DFT results

| Compound | Space group | System | Functional | Result |
|---|---|---|---|---|
| In2SnGeBi2 | Pm | - | DFT (PBEsol) | D(E) averaged from about 0.4 eV below to about 0.4 eV above EF 0.532 states/eV per atom; highest Γ-point phonon frequency of the simulation cell 113.7 1/cm; ΔH_mix relative to InSnBi (I4mm) and InGeBi (I4mm) 14.54 meV atom⁻¹ |
| Sc2MnAgC | P4/mmm | +1.5% uniaxial strain along [001] | hybrid DFT (HSE06) | D(E) averaged from about 0.4 eV below to about 0.4 eV above EF 0.431 states/eV per atom; highest spin moment of any atom 3.668 μB; strain energy 2.112 meV atom⁻¹; applied uniaxial stress (σ > 0 for tension) 2.583 GPa |